First-principles data

At the rev-vdW-DF2 level, Pt₂ZrSe₆ (No. 164) (ε_biax = -2.4% in the (0001) plane) shows an average volume per atom of 21.8 Å³/atom.